DFT results

When a neutral carbon interstitial in FeB-type TiSi (space group Pnma) (periodic cell with 32 atoms) is calculated with r2SCAN, the largest displacement magnitude among host-lattice atoms is 0.171 Å.

We ran PBEsol on the (010) surface of Ga3As2Sb (space group Imm2) (12.3 Å film) and found that its calculated lowest direct band-gap energy E_dir is 0.675 eV.

We ran r2SCAN0 on ordered Mg0.25Cd0.25Zn0.5O (space group Amm2) and found that its calculated band gap is 3.26 eV.

When ordered InP0.5As0.5 (1 1 0) (space group I-42d) (8.6 Å slab) is calculated with PET-OMat-S (machine-learned potential), the surface energy per unit area is 0.50 J m⁻².

When the (110) surface of rock-salt BaS (space group Fm-3m) (15.7 Å film) is calculated with PBE, the E_vac − E_VBM is 3.67 eV. When BaS (cubic, Fm-3m) is measured, the ionisation energy is 4.9 eV (298 K, photoelectric threshold).

When Au1 Pt1 (10-10) (space group R-3m) (6.5 Å slab) is calculated with LDA, the density of states within about 0.2 eV of the Fermi energy is 1.005 states/eV per atom.

When ordered Hg0.5Mg0.5Te (11-20) (space group R3m) (4.6 Å slab) is calculated with LDA, the calculated band gap is 1.85 eV.

We ran PET-OMAD-S (machine-learned potential) on Al5 As6 Ga1 In1 P1 (space group Cm) and found that its shear modulus (VRH average) is 34.84 GPa, its Young's modulus (Voigt–Reuss–Hill average) is 89.01 GPa, its max. Γ phonon freq. (computed cell) is 407.5 cm-1, its energy of mixing ΔE_mix (reference states: In2Al5PAs6 and Ga2Al5PAs6, both in space group P1) is 1.047 meV/atom, its Voigt-Reuss-Hill Poisson ratio ν_VRH is 0.277 and its empirically estimated Vickers hardness is 5.261 GPa.

When a neutral silicon-on-germanium antisite in ordered Ge0.5Si0.5O2 (space group Pmn2_1) (48-site supercell, all Δμ = 0 relative to the elemental phases) is calculated with PBEsol, the formation energy is -3.11 eV.

We ran PBE on a neutral boron monovacancy (site 2 of 2) in B4 Mg1 Sc1 (space group Pmmm) (periodic cell with 24 atoms) and found that its density of states within about 0.4 eV of the Fermi energy is 0.257 states/eV per atom.

When C1 Ge1 Si6 (space group Cm) is calculated with PET-OMat-S (machine-learned potential), the cell volume per atom is 18.0 A^3/atom.

We ran PBEsol on ε-FeSi and found that its cell volume per atom is 10.8 A^3/atom.